Calculated properties

Formula, Symmetry, System, Method, Remark, Result
BaCuTe2, P4/nmm, -, DFT-HSE06, -, electronic density of states near the Fermi level (within about 0.2 eV) 0.165 states/eV per atom
Hf3Ti3Ni4Zn2, I4mm, I4mm order with 78% unlike pairs, PET-OMat-S (machine-learned potential), -, volume 15.5 Å3/atom
SbSe, Imm2, "(010) biaxial strain, ε = -4.5%", rev-vdW-DF2, -, theoretical band-gap energy 0.00 eV
Al5InAs5Sb, Cm, -, DFT-r2SCAN, -, volume 24.8 Å3/atom
Co6PtNi, C2/m, -, HISS, -, net spin moment 1.61 μB/atom
MnHf2, I4/mmm, lattice fixed to that of Ta2Mn, rMS-RPBEl, -, electronic density of states near the Fermi level (within about 0.2 eV) 0.925 states/eV per atom; average band velocity magnitude at E_F 3.467 10⁵ m/s
In2Ga2Co3, R-3m, "(10-10) biaxial strain, ε = +1.5%", DFT-r2SCAN, -, theoretical band-gap energy 0.00 eV
CoMnSi, P-62m, -, DFT-PBEsol, -, a-axis lattice constant 5.849 Å; c-axis lattice parameter 3.481 Å; volumetric mass density 6.855 g/cm³; mean nearest-neighbor separation 2.316 Å
MoTaTi2Ge2, Pmc21, -, vdW-DF-C09, -, electronic density of states near the Fermi level (within about 0.4 eV) 0.401 states/eV per atom
Pd2Ti, I4/mmm, under uniaxial strain of -1.5% in the [100] direction, TASK, -, electronic density of states near the Fermi level (within about 0.2 eV) 0.546 states/eV per atom; average band velocity magnitude at E_F 3.853 10⁵ m/s
Fe7Zr4Ge6, Im-3m, "(001) biaxial strain, ε = +4.5%", SOGGA11, doubtful, electronic density of states near the Fermi level (within about 0.4 eV) 0.921 states/eV per atom; spin polarisation near the Fermi level -21.32 %; largest local spin magnetic moment μ_spin 1.532 μ_B
C16H11ClO, P1, -, r2SCAN+D3(BJ), doubtful, electron band mass 5.80 m0